Calculated properties

With r²SCAN+U, we obtain for WOF₃ (No. 19) an elastic constant (C11) of 40.1 GPa, an elastic constant (C12) of 27.8 GPa, an elastic constant (C13) of 18.4 GPa, an elastic constant (C22) of 92.3 GPa, an elastic constant (C23) of 32.1 GPa and an elastic constant (C33) of 74.8 GPa.

Calculations on Ti₂ZrCaO₇ (No. 2) with r2SCAN yield an elastic constant (C45) of -0.5 GPa, an elastic constant (C46) of 0.5 GPa and an elastic constant (C56) of -1.5 GPa.

Calculations on V6Cr2Al (C2/m) with r2SCAN yield an elastic constant (C44) of 69.6 GPa, an elastic constant (C55) of 68.8 GPa, an elastic constant (C66) of 66.5 GPa, an elastic constant (C15) of -7.9 GPa, an elastic constant (C25) of 8.8 GPa and an elastic constant (C35) of 15.9 GPa.

With r2SCAN, we obtain for Rh₂MnCa₂ (No. 71) an elastic constant (C44) of 24.6 GPa, an elastic constant (C55) of 33.1 GPa and an elastic constant (C66) of 39.7 GPa.

Calculations on Al₄Rh₃Ni (No. 123) with r2SCAN yield an elastic constant (C11) of 312 GPa, an elastic constant (C12) of 140 GPa, an elastic constant (C13) of 165 GPa, an elastic constant (C33) of 282 GPa, an elastic constant (C44) of 124 GPa and an elastic constant (C66) of 125 GPa.

With r2SCAN, we obtain for Ni₄Co₂₅ (No. 217) an elastic constant (C11) of 350 GPa, an elastic constant (C12) of 145 GPa and an elastic constant (C44) of 44.7 GPa.

With r²SCAN+rVV10, we obtain for FeCoSe₂ (No. 115) an elastic constant (C11) of 83.4 GPa, an elastic constant (C12) of 20.3 GPa, an elastic constant (C13) of 15.3 GPa, an elastic constant (C33) of 31.0 GPa, an elastic constant (C44) of 14.5 GPa and an elastic constant (C66) of 31.3 GPa.

With r2SCAN, we obtain for MgP₂O₆ (No. 15) an elastic constant (C46) of -11.0 GPa.

Calculations on Mn₃NbP₄O₁₆ (No. 1) with r²SCAN+U yield an elastic constant (C45) of 2.2 GPa, an elastic constant (C46) of 2.6 GPa and an elastic constant (C56) of -1.3 GPa.

Calculations on W₄Gd₂O₁₅ (No. 14) with r2SCAN yield an elastic constant (C11) of 84.8 GPa, an elastic constant (C12) of 32.4 GPa, an elastic constant (C13) of 23.0 GPa, an elastic constant (C22) of 108 GPa, an elastic constant (C23) of 46.3 GPa and an elastic constant (C33) of 63.2 GPa.

Calculations on C₁₀H₉NO₆Zn (No. 2) with r²SCAN+rVV10 yield an elastic constant (C24) of 7.5 GPa, an elastic constant (C25) of -3.2 GPa, an elastic constant (C26) of -6.4 GPa, an elastic constant (C34) of 25.2 GPa, an elastic constant (C35) of 7.0 GPa and an elastic constant (C36) of -2.0 GPa.

Calculations on NiGeO3 (R-3) with r²SCAN+U yield an elastic constant (C11) of 398 GPa, an elastic constant (C12) of 164 GPa, an elastic constant (C13) of 126 GPa, an elastic constant (C33) of 331 GPa, an elastic constant (C44) of 93.4 GPa and an elastic constant (C14) of 4.5 GPa.

Calculations on BiRbGeS₄ (No. 14) with r²SCAN+rVV10 yield an elastic constant (C44) of 10.2 GPa, an elastic constant (C55) of 12.3 GPa, an elastic constant (C66) of 14.7 GPa, an elastic constant (C15) of -9.5 GPa, an elastic constant (C25) of 0.4 GPa and an elastic constant (C35) of 1.7 GPa.

Calculations on Sr3Sc2O5Te (P4/mmm) with r2SCAN yield an elastic constant (C11) of 176 GPa, an elastic constant (C12) of 95.7 GPa, an elastic constant (C13) of 46.3 GPa, an elastic constant (C33) of 113 GPa, an elastic constant (C44) of 42.3 GPa and an elastic constant (C66) of 80.8 GPa.

With r2SCAN, we obtain for ZrMgO₃ (No. 148) an elastic constant (C11) of 295 GPa, an elastic constant (C12) of 138 GPa, an elastic constant (C13) of 81.1 GPa, an elastic constant (C33) of 234 GPa, an elastic constant (C44) of 72.5 GPa and an elastic constant (C14) of 11.9 GPa.

Calculations on Al₅Cu₅Ba₂ (No. 38) with r2SCAN yield an elastic constant (C11) of 135 GPa, an elastic constant (C12) of 34.4 GPa, an elastic constant (C13) of 57.1 GPa, an elastic constant (C22) of 127 GPa, an elastic constant (C23) of 44.2 GPa and an elastic constant (C33) of 102 GPa.

Calculations on ZnSrGe (No. 194) with r2SCAN yield an elastic constant (C11) of 128 GPa, an elastic constant (C12) of 26.8 GPa, an elastic constant (C13) of 21.1 GPa, an elastic constant (C33) of 81.0 GPa and an elastic constant (C44) of 29.9 GPa.

Calculations on In₂Rh₄MgSc (No. 123) with r2SCAN yield an elastic constant (C11) of 270 GPa, an elastic constant (C12) of 91.4 GPa, an elastic constant (C13) of 116 GPa, an elastic constant (C33) of 245 GPa, an elastic constant (C44) of 88.0 GPa and an elastic constant (C66) of 68.9 GPa.

Calculations on Sr(OH)Br (C2/m) with r2SCAN yield an elastic constant (C11) of 40.8 GPa, an elastic constant (C12) of 16.1 GPa, an elastic constant (C13) of 21.0 GPa, an elastic constant (C22) of 58.5 GPa, an elastic constant (C23) of 23.0 GPa and an elastic constant (C33) of 41.8 GPa.

Calculations on LiAsF₆·3H₂O (No. 186) with r²SCAN+rVV10 yield an elastic constant (C11) of 51.7 GPa, an elastic constant (C12) of 20.0 GPa, an elastic constant (C13) of 13.0 GPa, an elastic constant (C33) of 30.6 GPa and an elastic constant (C44) of 10.4 GPa.

With r²SCAN+U, we obtain for RhNiBO₅ (No. 2) an elastic constant (C11) of 333 GPa, an elastic constant (C12) of 129 GPa, an elastic constant (C13) of 92.1 GPa, an elastic constant (C22) of 308 GPa, an elastic constant (C23) of 121 GPa and an elastic constant (C33) of 279 GPa.

With r2SCAN, we obtain for Ca₅Ge₂P (No. 140) an elastic constant (C11) of 103 GPa, an elastic constant (C12) of 20.3 GPa, an elastic constant (C13) of 24.8 GPa, an elastic constant (C33) of 64.5 GPa, an elastic constant (C44) of 29.9 GPa and an elastic constant (C66) of 42.2 GPa.

With r²SCAN+rVV10, we obtain for C₃H₆BiN₉O (No. 14) an elastic constant (C46) of -0.5 GPa.

With r²SCAN+U, we obtain for Fe₂Ca₃O₆ (No. 139) an elastic constant (C11) of 193 GPa, an elastic constant (C12) of 152 GPa, an elastic constant (C13) of 72.0 GPa, an elastic constant (C33) of 227 GPa, an elastic constant (C44) of 54.5 GPa and an elastic constant (C66) of 105 GPa.

With r2SCAN, we obtain for In₅AgSc₆ (No. 65) an elastic constant (C44) of 56.7 GPa, an elastic constant (C55) of 58.2 GPa and an elastic constant (C66) of 26.1 GPa.

With r2SCAN, we obtain for ordered RuSb₀.₅As₁.₅ (No. 6) an elastic constant (C46) of -0.4 GPa.

With r2SCAN, we obtain for CaBe2Ge2-type Ir₂CeSi₂ an elastic constant (C11) of 276 GPa, an elastic constant (C12) of 116 GPa, an elastic constant (C13) of 130 GPa, an elastic constant (C33) of 292 GPa, an elastic constant (C44) of 85.6 GPa and an elastic constant (C66) of 76.6 GPa.

Calculations on In₆Sc₅Y (No. 71) with r2SCAN yield an elastic constant (C11) of 126 GPa, an elastic constant (C12) of 52.2 GPa, an elastic constant (C13) of 27.7 GPa, an elastic constant (C22) of 108 GPa, an elastic constant (C23) of 52.0 GPa and an elastic constant (C33) of 125 GPa.

With r2SCAN, we obtain for LaPtGa4 (Cmcm) an elastic constant (C44) of 39.1 GPa, an elastic constant (C55) of 62.1 GPa and an elastic constant (C66) of 41.5 GPa.

Calculations on Pb3V2O8 (P21/c) with r2SCAN yield an elastic constant (C11) of 118 GPa, an elastic constant (C12) of 39.8 GPa, an elastic constant (C13) of 24.6 GPa, an elastic constant (C22) of 53.0 GPa, an elastic constant (C23) of 34.7 GPa and an elastic constant (C33) of 94.9 GPa.

Calculations on Ta₃Se₂ (No. 39) with r²SCAN+rVV10 yield an elastic constant (C44) of 60.7 GPa, an elastic constant (C55) of 67.2 GPa and an elastic constant (C66) of 58.1 GPa.

With r²SCAN+rVV10, we obtain for C₁₂H₁₀Cl₂NNaO₅ (No. 2) an elastic constant (C11) of 29.4 GPa, an elastic constant (C12) of 18.3 GPa, an elastic constant (C13) of 18.0 GPa, an elastic constant (C22) of 21.0 GPa, an elastic constant (C23) of 14.5 GPa and an elastic constant (C33) of 48.4 GPa.